Simulation summary

1. Zn2.333Ni0.667V2O8 (space group Cmce, No. 64), configurationally random alloy: r2SCAN+U atomic volume 11.0 Å³ per atom
2. Ba3ScTe5 (space group P63/mcm, No. 193), (10-11) surface, terminated by a half layer of BaTe over Te: r2SCAN+rVV10 γ_surf 0.60 J m⁻²
3. Ba3In4O9 (space group R32), (01-12) surface, ending in O over Ba, from the bulk band edges: r²SCAN EA 2.34 eV
4. monoclinic hafnia (space group P21/c, No. 14), defect pair of a substitutional S impurity at the O site and a N interstitial defect (S(O)–N(i)): HSE06 (remark: S_O–N_i(+3) can rearrange into a lower defect; S_O–N_i can rearrange into a lower defect; N_i can rearrange into a lower defect; a level of S_O–N_i may be missing) Eb for (S(O)–N(i)) (q = +3) formed from S(O) (q = +2) + N(i) (q = +1) (> 0 is attractive) 0.92 eV
5. Cd3O2S (space group Cc, No. 9), substitutional In impurity at the Cd site (In(Cd)), site 4a at 0 0.08 0: HSE06 (remark: further charges may be stable) (+1/0) thermodynamic transition level above the valence band edge 1.13 eV, (+1/0) thermodynamic transition level below the conduction band edge 0.01 eV
6. Bi2WO4(TeO3)2 (space group C2/c, No. 15), Te-on-Bi antisite defect (Te(Bi)), in the growth that favours it most: r2SCAN+rVV10 with HSE06 band edges formation energy at the VBM for charge state +1 -1.62 eV, formation energy at the VBM for charge state -1 4.74 eV, formation energy at the VBM for charge state -2 7.89 eV, formation energy at the VBM for charge state -3 10.47 eV
7. Ca2(Se2O5)(SeO3) (space group P-1, No. 2), Ca self-interstitial (Ca(i)): r2SCAN with HSE06 band edges (remark: further charges may be stable) unpaired-spin count for q = +2 0.00, unpaired-spin count for q = +1 1, unpaired-spin count for q = 0 0.00
8. barium antimonate (space group P-31m, No. 162), substitutional Co impurity at the Sb site (Co(Sb)): r2SCAN with HSE06 band edges (remark: further charges may be stable) unpaired-spin count for q = +1 3, unpaired-spin count for q = 0 2, unpaired-spin count for q = -1 1, unpaired-spin count for q = -2 0.00
9. NiAlTe (space group R3m): r2SCAN+rVV10 electronic density of states N(EF) with SO coupling 0.21 per eV per atom
10. Heusler TmAu2In (space group Fm-3m, No. 225), (110) surface, terminated by TmAu2In over TmAu2In: r²SCAN E_vac − EF 4.08 eV
11. Ni2Sc2O7 (space group Fd-3m, No. 227), missing O atom (v(O)), site 48f at 0.34 0.12 0.12, in equilibrium with the phases into which the crystal would decompose: r2SCAN with HSE06 band edges formation energy (EF = Eg/2) 0.98 eV
12. PtP2O6 (space group Pmna), (010) surface, ending in half a plane of Pt over 2 O: r²SCAN surface energy averaged over both terminations 1.10 J m⁻², directionally averaged mean tensile surface stress f -1.0 N/m